Simulation summary

[DFT (PBEsol)] TiGeN2O [Cc]: directionally averaged hole effective mass (harmonic mean) = 1.826 m_0, G_VRH = 38.05 GPa, aggregate Young's modulus Y (VRH) = 98.94 GPa, maximum zone-centre vibrational frequency of the computational cell = 874.6 1/cm, Ge2N2O–Ti2N2O mixing energy (Cmc21 endmembers as reference) = 33.12 meV/atom, νH = 0.300
[DFT (PBEsol)] Pb3SnO6 (lead tin oxide) [R-3]: directionally averaged hole effective mass (harmonic mean) = 1.566 m_0, G_VRH = 50.26 GPa, aggregate Young's modulus Y (VRH) = 130.1 GPa, C11 = 190.5 GPa, C12 = 97.70 GPa
[HSE06+D3(BJ)] Sr2H4Se3S [Cm]: directionally averaged hole effective mass (harmonic mean) = 0.696 m_0, maximum zone-centre vibrational frequency of the computational cell = 2697 1/cm, SrH2S2–SrH2Se2 mixing energy (P-3m1 endmembers as reference) = 1.298 meV/atom
[DFT (r2SCAN)] Ba2ZrPtO6 (barium zirconium platinum oxide) [Fm-3m] (remark: doubtful): directionally averaged hole effective mass (harmonic mean) = 1.948 m_0
[SCAN+rVV10] ZnSiSe3 [R-3]: directionally averaged hole effective mass (harmonic mean) = 0.360 m_0
[DFT (PBEsol)] BeCdSSe [P3m1]: directionally averaged hole effective mass (harmonic mean) = 0.352 m_0
[rVV10] As4O5 [P2_1/m] (remark: doubtful): directionally averaged hole effective mass (harmonic mean) = 1.745 m_0
[DFT (PBEsol)] Li2AcBSe3S [Cm]: directionally averaged hole effective mass (harmonic mean) = 0.606 m_0, G_VRH = 29.95 GPa, aggregate Young's modulus Y (VRH) = 76.59 GPa, maximum zone-centre vibrational frequency of the computational cell = 634.6 1/cm, Li2AcBS4–Li2AcBSe4 mixing energy (I-42m endmembers as reference) = 3.050 meV/atom, νH = 0.279
[DFT (PBEsol)] BeBiO3 [R3]: directionally averaged hole effective mass (harmonic mean) = 2.112 m_0, C11 = 189.9 GPa, C12 = 75.09 GPa, C13 = -5.05 GPa, C33 = 26.14 GPa
[rMS-RPBEl] Fr2Se2S [Cmc2_1] (remark: doubtful: it relaxed to a cell whose proportions differ from the given one's by over 8%): directionally averaged hole effective mass (harmonic mean) = 4.998 m_0, Fr2Se3–Fr2S3 mixing energy (Cmc21 endmembers as reference) = 19.78 meV/atom
[DFT (PBEsol)] Ba2Bi2O2Te3 [C2/m] (remark: doubtful): directionally averaged hole effective mass (harmonic mean) = 0.314 m_0
[hybrid DFT (HSE06)] SnSiGe4N8 [Pm] (remark: doubtful): directionally averaged hole effective mass (harmonic mean) = 2.019 m_0
[TM] Cs2NaRhCl6 (cesium sodium rhodium chloride) [Fm-3m]: directionally averaged hole effective mass (harmonic mean) = 3.249 m_0
[DFT (PBEsol)] BaSrZnTeO6 [F-43m] (remark: doubtful): directionally averaged hole effective mass (harmonic mean) = 1.111 m_0
[SCAN] SiZr2TiO8 [Cmm2]: directionally averaged hole effective mass (harmonic mean) = 2.332 m_0
[optB88-vdW] In2Ga3N5 [I-4m2]: directionally averaged hole effective mass (harmonic mean) = 0.185 m_0
[r2SCAN+D3(BJ)-ATM] SrGa2S4 (strontium gallium sulfide) [I422]: directionally averaged hole effective mass (harmonic mean) = 0.857 m_0
[DFT (PBEsol)] AgGeNO [Pmc2_1]: directionally averaged hole effective mass (harmonic mean) = 0.854 m_0, G_VRH = 41.84 GPa, aggregate Young's modulus Y (VRH) = 105.0 GPa, maximum zone-centre vibrational frequency of the computational cell = 867.3 1/cm, νH = 0.254, longitudinal wave velocity of the polycrystalline aggregate = 4.635 km s⁻¹
[HSE06+D3(BJ)] GaAlTeS2 [Cmc2_1]: directionally averaged hole effective mass (harmonic mean) = 0.366 m_0, maximum zone-centre vibrational frequency of the computational cell = 382.5 1/cm
[LDA+U] LuScCu2O4 (lutetium scandium copper oxide) [P-3m1] (remark: doubtful): directionally averaged hole effective mass (harmonic mean) = 5.388 m_0
[SOGGA11] Na5BiF8 (sodium bismuth fluoride) [C2/m] (remark: doubtful): directionally averaged hole effective mass (harmonic mean) = 5.808 m_0
[rVV10] BTeF [Amm2]: directionally averaged hole effective mass (harmonic mean) = 0.509 m_0
[revTPSS] KNa2BiBr6 [R3]: directionally averaged hole effective mass (harmonic mean) = 3.453 m_0
[r2SCAN+rVV10] K2MnCl5Br [I4mm] (remark: doubtful): directionally averaged hole effective mass (harmonic mean) = 1.101 m_0